First-principles data

Q: What does LDA give for Cd substituting for Ta in B-Ta2O5 in C2/c (1 in 8)?
A: The theoretical gap between filled and empty levels is 0.021 eV.

Task: estimate the PBEsol result for a neutral magnesium-site vacancy (site 4 of 5) in In3RhMg12 in P4/mmm (periodic cell with 32 atoms).
Answer: density of states within about 0.4 eV of the Fermi level 0.440 states/eV per atom

Task: estimate the r2SCAN result for a (110)-oriented NiV surface in P4/mmm (thickness t = 8.8 Å).
Answer: work function 4.35 eV

Task: estimate the rVV10 result for a neutral nitrogen-site vacancy (site 8 of 8) in ordered Sc0.5In0.125Ga0.375N in P3m1 (periodic cell with 48 atoms) (remark: doubtful: the moment doesn't fit the electron count, so bands are partly filled on this k-mesh).
Answer: net spin moment of the cell 0.875 μB and largest spin moment on one atom 0.105 μB

Q: What does r2SCAN give for Ni3Pt2Co2 in C2/m?
A: The longitudinal speed of sound in a polycrystal is 5.101 km/s, the transverse speed of sound in a polycrystal is 2.651 km/s and the elastic Debye temperature is 384.2 K.

Task: estimate the PBEsol+SOC result for a (10-10)-oriented AlFe3Sc2 surface in P6_3/mmc (thickness t = 4.3 Å).
Answer: density of states within about 0.2 eV of the Fermi level 0.990 states/eV per atom, largest spin moment on one atom 2.310 μB and largest orbital moment on one atom, in size 0.071 μB

Task: estimate the PBEsol result for the (100) surface of YbRu2Ge2 in I4/mmm (6.3 Å film).
Answer: work function 4.35 eV

Q: What does HSE03 give for Cr3Si-type PtTi3?
A: The theoretical band gap is 0.00 eV.
As measured, it has a band gap of 0 eV (A15, a metal, no gap).